Computed values

r²SCAN+rVV10 predicts that the reaction O-AlMe2* + MeOH → O-AlMe(OMe)* + CH4 (co-reactant's ligand exchange; following O-H* + AlMe3 → O-AlMe2* + CH4; the grafted Al is bonded to one O and one OH of the surface) on OH-terminated α-cristobalite SiO₂(101) with 4.9 OH nm⁻² as single silanols (slab area 1.63 nm² per cell) (remark: charges from the smooth valence density) has an effective Bader charge at the TS geometry of the Al atom taking part in the reaction of 2.40 e and an effective Bader charge at the TS geometry of the C atom taking part in the reaction of -0.69 e.
r²SCAN+rVV10 gives the reaction AlHMe2 → AlMe2* + H* (dissociative adsorption) on W(110) clean surface (periodic surface cell, 1.13 nm²) a Bader atomic charge Q(Al) of the reacting atom in the transition-state structure of 1.97 e and a Bader atomic charge Q(H) of the reacting atom in the transition-state structure of -0.51 e.